Calculated properties

## dimerized Si(100)-(2×1) slab with one Si–OH and one Si–H bond per dimer (all Si–OH on the same side of the row), band of the Hf-N stretch of N bonded to two C and Hf (mixed with the rock of CH3 bonded to N; 3 modes per cell) at the reacting site after the step O-H* + Hf(NEtMe)4 → O-Hf(NEtMe)3* + HNEtMe, lateral cell size 1.2 nm²
r2SCAN+rVV10 results
remark: the product may have lower forms
harmonic wavenumber (intensity-weighted mean): 558 cm-1
harmonic wavenumber with D in place of H: 489 cm-1

## amorphous SiO2 with a surface OH density of 4.1 nm⁻², band of the scissor of SiH2 bonded to I and O (one mode per cell) at the reacting site after the step O-H* + SiH2I2 → O-SiH2I* + HI, lateral cell size 1.5 nm²
GGA-PBEsol results
remark: such values missed their lab check in r2SCAN+rVV10; one small patch, and a learned potential made the glass; the product may have lower forms
harmonic wavenumber: 908 cm-1